First-principles data

Compound  Symmetry  Case  Functional  Remark  Result
Ba<sub>4</sub>IrO<sub>6</sub>  R-3c  potassium at the barium position (8-fold site), 1 in 16  r2SCAN+rVV10  -  net spin magnetisation per cell 5 μ_B; max. atomic spin moment m<sub>s</sub> 0.699 μ_B
FrVTe<sub>2</sub>  C2/c  cesium at the francium position, 25% Cs  B1WC  -  net spin magnetisation per cell 8 μ_B; max. atomic spin moment m<sub>s</sub> 2.074 μ_B
CsAcSSe  R3m  neutral hydrogen in an interstitial position, 28-atom cell  hybrid DFT (HSE06)  doubtful  net spin magnetisation per cell 1 μ_B
CsHgBiF<sub>6</sub>  P312  neutral vacancy on the fluorine sublattice, 27-atom cell  DFT-LDA  -  net spin magnetisation per cell 1 μ_B